Q: What does r2SCAN+rVV10 give for CoFeSe2 [P-4m2]?
A: The Vzz at the Co nucleus is 4.06 ×10²¹ V/m², the cobalt electric field gradient (EFG) asymmetry parameter is 0.03, the magnitude of the Co quadrupole coupling constant is 41.2 MHz, the highest zero-field quadrupole resonance frequency of the Co nuclei is 8.84 MHz, the Vzz at the Fe nucleus is 3.71 ×10²¹ V/m² and the iron electric field gradient (EFG) asymmetry parameter is 0.46.

Q: What does r²SCAN give for Y2NiRh [P21/m]?
A: The Vzz at the Ni nucleus is 3.42 ×10²¹ V/m², the nickel electric field gradient (EFG) asymmetry parameter is 0.23, the magnitude of the Ni quadrupole coupling constant is 13.4 MHz, the highest zero-field quadrupole resonance frequency of the Ni nuclei is 6.75 MHz, the Vzz at the Rh nucleus is 4.95 ×10²¹ V/m² and the rhodium electric field gradient (EFG) asymmetry parameter is 0.41.

Q: What does r²SCAN give for Ag3Mg2Sr [#191]?
A: The Vzz at the Sr nucleus is 2.11 ×10²¹ V/m², the strontium electric field gradient (EFG) asymmetry parameter is 0.00, the magnitude of the Sr quadrupole coupling constant is 15.5 MHz, the highest zero-field quadrupole resonance frequency of the Sr nuclei is 2.59 MHz, the Vzz at the Mg nucleus is -0.82 ×10²¹ V/m² and the magnesium electric field gradient (EFG) asymmetry parameter is 0.00.

Q: What does r2SCAN+rVV10 give for Cs2NaS4V [#11]?
A: The Vzz at the Na nucleus is 0.61 ×10²¹ V/m², the sodium electric field gradient (EFG) asymmetry parameter is 0.45, the magnitude of the Na quadrupole coupling constant is 1.53 MHz, the highest zero-field quadrupole resonance frequency of the Na nuclei is 0.790 MHz, the Vzz at the V nucleus is -0.72 ×10²¹ V/m² and the vanadium electric field gradient (EFG) asymmetry parameter is 0.69.

Task: estimate the r2SCAN+rVV10 result for CNbSe2V [#156].
Answer: Vzz at the Nb nucleus -1.65 ×10²¹ V/m², niobium electric field gradient (EFG) asymmetry parameter 0.00, magnitude of the Nb quadrupole coupling constant 12.7 MHz, highest zero-field quadrupole resonance frequency of the Nb nuclei 2.12 MHz, Vzz at the V nucleus -1.76 ×10²¹ V/m² and vanadium electric field gradient (EFG) asymmetry parameter 0.00

Task: estimate the r2SCAN+rVV10 result for HfRb3S6Y2 [#12].
Answer: Vzz at the Y nucleus 1.52 ×10²¹ V/m², yttrium electric field gradient (EFG) asymmetry parameter 0.07, Vzz at the Hf nucleus 1.20 ×10²¹ V/m², hafnium electric field gradient (EFG) asymmetry parameter 0.69, magnitude of the Hf quadrupole coupling constant 98.1 MHz and highest zero-field quadrupole resonance frequency of the Hf nuclei 20.0 MHz

Q: What does r2SCAN+U give for BCuO5Sb [#15]?
A: The Vzz at the Cu nucleus is -15.5 ×10²¹ V/m², the copper electric field gradient (EFG) asymmetry parameter is 0.87, the magnitude of the Cu quadrupole coupling constant is 82.6 MHz, the highest zero-field quadrupole resonance frequency of the Cu nuclei is 46.2 MHz, the Vzz at the Sb nucleus is -8.12 ×10²¹ V/m² and the antimony electric field gradient (EFG) asymmetry parameter is 0.74.

Q: What does r2SCAN+rVV10 give for PtS2Se4Ta2 [#12]?
A: The Vzz at the Ta nucleus is 11.6 ×10²¹ V/m², the tantalum electric field gradient (EFG) asymmetry parameter is 0.90, the magnitude of the Ta quadrupole coupling constant is 888 MHz, the highest zero-field quadrupole resonance frequency of the Ta nuclei is 174 MHz, the Vzz at the S nucleus is 6.77 ×10²¹ V/m² and the sulfur electric field gradient (EFG) asymmetry parameter is 0.24.

Task: estimate the r²SCAN result for C3Sc2Y4Zn3 [#15].
Answer: Vzz at the Sc nucleus 1.13 ×10²¹ V/m², scandium electric field gradient (EFG) asymmetry parameter 0.40, magnitude of the Sc quadrupole coupling constant 6.03 MHz and highest zero-field quadrupole resonance frequency of the Sc nuclei 1.27 MHz

Q: What does r²SCAN give for Bi2Ti2O7 (bismuth pyrotitanate) [#12]?
A: The Vzz at the Bi nucleus is -27.9 ×10²¹ V/m², the bismuth electric field gradient (EFG) asymmetry parameter is 0.67, the magnitude of the Bi quadrupole coupling constant is 284 MHz, the highest zero-field quadrupole resonance frequency of the Bi nuclei is 45.6 MHz, the Vzz at the Ti nucleus is -1.83 ×10²¹ V/m² and the titanium electric field gradient (EFG) asymmetry parameter is 0.13.

Q: What does r²SCAN give for RbBiBe2F8 [R32]?
A: The Vzz at the Rb nucleus is 5.55 ×10²¹ V/m², the rubidium electric field gradient (EFG) asymmetry parameter is 0.00, the magnitude of the Rb quadrupole coupling constant is 17.9 MHz, the highest zero-field quadrupole resonance frequency of the Rb nuclei is 8.96 MHz, the Vzz at the Bi nucleus is -11.3 ×10²¹ V/m² and the bismuth electric field gradient (EFG) asymmetry parameter is 0.00.

Task: estimate the r2SCAN+rVV10 result for CH6N5NaO3 [C2/c].
Answer: Vzz at the C nucleus -1.17 ×10²¹ V/m² and carbon electric field gradient (EFG) asymmetry parameter 0.51

Task: estimate the r²SCAN result for MoFe4Ir [F-43m].
Answer: Vzz at the Mo nucleus 0.00 ×10²¹ V/m², Vzz at the Fe nucleus -5.10 ×10²¹ V/m², iron electric field gradient (EFG) asymmetry parameter 0.00 and Vzz at the Ir nucleus 0.00 ×10²¹ V/m²

Task: estimate the r²SCAN result for Pt4Sr2YZn3 [#115].
Answer: Vzz at the Sr nucleus 1.09 ×10²¹ V/m², strontium electric field gradient (EFG) asymmetry parameter 0.03, magnitude of the Sr quadrupole coupling constant 8.07 MHz, highest zero-field quadrupole resonance frequency of the Sr nuclei 1.35 MHz, Vzz at the Y nucleus 4.98 ×10²¹ V/m² and yttrium electric field gradient (EFG) asymmetry parameter 0.00

Task: estimate the r2SCAN+rVV10 result for Ba3BiLaS6 [#167].
Answer: Vzz at the S nucleus 4.48 ×10²¹ V/m², sulfur electric field gradient (EFG) asymmetry parameter 0.24, magnitude of the S quadrupole coupling constant 7.52 MHz and highest zero-field quadrupole resonance frequency of the S nuclei 3.79 MHz

Task: estimate the r²SCAN result for PdRh2Te2 [#72].
Answer: Vzz at the Te nucleus 11.4 ×10²¹ V/m² and tellurium electric field gradient (EFG) asymmetry parameter 0.82